Simulation summary

Formula  Symmetry  Case  Functional  Remark  Result
Sr4Ti3O10 in the Ruddlesden-Popper structure with potassium on strontium sites and tantalum on titanium sites (1 K and 1 Ta in 2 formula units)  -  lowest arrangement found, stress-free, space group C2, the ideal Ruddlesden-Popper cell's axes a ≤ b, single domain at 0 K and fixed strain  PBEsol  the same calculation in r2SCAN+rVV10 missed its lab check; the cell is polar, so this may be a frozen ferroelectric's response  b-axis large-signal dielectric constant κ for a ±1 MV/cm field swing 112; induced polarization ΔP along b at E = 1 MV/cm 9.80 μC/cm²; charged energy density for a b-axis field of 1 MV/cm 4.48 J/cm³
bare diamond(100), with symmetric dimers (2×1)  -  O atom (bonded to Mo, and to C of the surface) of intact adsorbed MoO2Cl2, coverage 0.99 per nm²  PBEsol ΔSCF on r²SCAN+rVV10 geometries  its lab check passed, but had no case like this; partly dissociated, with a bond stretched by over 18%  O 1s core-level binding energy (CLBE, from the surface's pre-adsorption vacuum level, aligned to one measured peak) 537.09 eV
4H-SiC(000-1) with one H on each top C atom, after adsorbing 6.1 HF per nm²  -  removal of one surface atom as CF4(g), 0.98 nm² cell  RPBE//r²SCAN+rVV10  not checked against measurements; a rebuilt layer, which a real surface needn't reach; an upper bound; on the hexagonally stacked one of this polytype's two terraces  ΔE_removal at the most favorable site found, with any ligands drawn from the surface 8.85 eV
ScAl  Pm-3m, #221  vacancy-mediated Re diffusion, on Al's site, paired with a vacancy of Al, rich limits set by the pure elements or spontaneous vacancies, ignoring other compounds  optB86b-vdW on r²SCAN geometries  the same calculation in r2SCAN missed its lab check; diffusion in real samples may be far faster  activation energy of diffusion with equilibrium vacancies, Sc-rich 3.43 eV; activation energy of diffusion with equilibrium vacancies, Al-rich 4.38 eV
S diffusion along the Σ5(210)[001] STGB in fcc Ir  -  -  RPBE  the same calculation in r2SCAN missed its lab check  segregation energy from the energetically most favorable site in bulk iridium (negative if exothermic) -1.78 eV
amorphous In-Zn oxide (In:Zn = 2:1)  -  In atom (bonded to 5 O; to 6 O without the defect; 1.93 Å from the defect) at an O vacancy with one H 3.3 Å away (charge -1; as H on metal; the missing O was bonded to 3 In and 1 Zn; the metals nearest to the vacant site are In at 1.8 Å, In at 1.9 Å, In at 2.0 Å, In at 3.4 Å and In at 3.5 Å)  r2SCAN  such values missed their lab check, which had only other elements; a learned potential made the glass; metals trap two of the electrons, and in HSE06 such forms are almost never as stable as charge +1  C_Q(¹¹⁵In) 154 MHz; electric field gradient asymmetry parameter 0.65
8-formula-unit perovskite BaZrO3 cell containing 2 Gd in place of Ba and 1 vacant Ba site  -  lowest arrangement found, stress-free, space group Pmm2, pseudocubic axes a ≤ b ≤ c  LDA  not checked against measurements; includes local shifts around the defects  average Zr polar off-centering along a 0.086 Å; mean Zr polar displacement along the b axis 0.000 Å; avg. Zr polar shift ∥ c 0.000 Å; ionic polarisation (point-charge model, formal valences) 19.7 μC/cm²
amorphous In-Zn oxide (In:Zn = 1:2)  -  O atom (of a hydroxyl; neighbours Zn at 1.99 Å (which has 4 O), Zn at 2.03 Å (4 O), Zn at 2.12 Å (6 O); H at 0.986 Å; 0.99 Å from the defect) at interstitial H (charge +1; as a hydroxyl; nearest metals Zn at 2.3 Å, Zn at 2.4 Å, In at 2.5 Å, Zn at 2.5 Å and Zn at 2.6 Å), 1 eV broadening, energy scale calibrated to ZnO's measured peak  r²SCAN with half a core hole  not checked against measurements; a learned potential made the glass  σ_peak of the O K-edge absorption (single peak) 1.65 Mb
wurtzite AlN  -  Li_Al–Ti_Al center, charge -2, spin 1/2, about Cs symmetry, nucleus: N with 2 Al at 1.82 Å, 1 Ti at 1.86 Å and 1 Li at 2.08 Å, 1.86 Å from the atom with the most spin  HSE06  -  Np↑ − Np↓ in the atom's PAW sphere -0.023 electrons
the reaction AlH(acac)* → AlH* + acac* on Al-terminated Ni2Al3(10-11)  -  acac: acetylacetonate  harmonic transition-state theory on r²SCAN+rVV10//rev-vdW-DF2  the same calculation in rev-vdW-DF2 missed its lab check on barriers  decadic logarithm of the forward rate coefficient in s⁻¹ at 200 °C 1.5; decadic logarithm of the forward rate coefficient in s⁻¹ at 300 °C 3.6; decadic logarithm of the forward rate coefficient in s⁻¹ at 400 °C 5.1; log10 kb (s⁻¹ per site, unit coverages) at 300 °C 3.7
InGaZnO4  P2/m, #10  Al_Ga–V_Ga center, with its cations ordered, net spin 0 μB at charge -1 and 1 μB at charge -2, in a metastable form at charge -1  HSE06  one charge is never the lowest (negative U); a lower electronic state was found  E(-/2-) - E_VBM 0.15 eV; E_CBM - E(-/2-) 2.87 eV
bare Ge(100), with buckled dimers (p(2×2))  -  C atom (in C9H17N2Zr; bonded to 3 H and N; one of 4 alike) of the adsorbed product of the step ZrCp(NMe2)3 → Zr(C5H5)(NMe2)2* + NMe2*, coverage 0.78 per nm²  PBEsol ΔSCF on r²SCAN+rVV10 geometries  not checked against measurements; the product may have lower forms  C 1s XPS peak shift on the binding-energy scale, referenced to the C site bonded to 3 H and N in the gas-phase ZrCp(NMe2)3 precursor -0.32 eV